Simulation summary

crystal, symmetry, method, calculated band gap [eV]
ordered Mg0.5Hg0.5GeP2, I-4, AM05, 0.9
Sr2SF2, P-3m1, HSE06 hybrid DFT, 4.6